| crystal | case | theory | remark | interlayer sliding energy relative to the AbbA BcA registry [meV per unit cell] | vdW gap d_vdW (atomic plane to atomic plane) [Å] | potential step ΔV (upper minus lower vacuum) [mV] |
|---|---|---|---|---|---|---|
| bilayer of HfSSe (Se-Hf-S from the bottom) on GaSe with its upper layer shifted 1/6 of the cell's long diagonal from AbbA AbC stacking | planes lettered upward from the bottom, anions in caps, common lattice by strain, AbbA BcA registry at 1/3 | r2SCAN+rVV10 | not checked against measurements | 44.62 | 3.570 | -17.0 |